Computed values

alpha-aluminium oxide in R-3c, #167, Re at the Al position (Re_Al), charge +1, spin 3/2, about C3 symmetry, nucleus: Al with 6 O at 1.84 to 1.99 Å, 3.56 Å from the atom with the most spin, mean of 3 alike by PBEsol on HSE06 geometries → ²⁷Al quadrupolar coupling constant 2.66 MHz, N↑ − N↓ in the atom's Voronoi cell 0.006 electrons
w-aluminium nitride, Cr at the Al position (Cr_Al), charge +2, spin 1/2, about Cs symmetry, nucleus: Al with 4 N at 1.87 to 1.97 Å, 3.16 Å from the atom with the most spin, mean of 2 alike by PBEsol on HSE06 geometries → ²⁷Al quadrupolar coupling constant 7.60 MHz, N↑ − N↓ in the atom's Voronoi cell 0.007 electrons